DFT results

## HfO2 [Pca21], La(Hf)–N(O) complex, charge +1, at a 3-fold site of O, C1 symmetry, local vibrational mode: the only one, mainly a stretch of O-N
HSE06 at r2SCAN's lattice results
remark: its lab check passed, but had no case like this
vibrational frequency in the harmonic approximation: 1090 1/cm

## ZrF4 in the amorphous phase, reaction Zr* + 4 F* + 3 HNMe2(g) → Zr vacancy + ZrF(NMe2)3(g) + 3 HF(g) at a top Zr atom (originally bonded to 6 F), 1.39 nm² surface cell
ωB97M-V//r2SCAN+rVV10 results
remark: r2SCAN+rVV10 missed its lab check on which materials etch; one site of one small amorphous model
ΔE_rxn per atom removed (overall reaction): 6.55 eV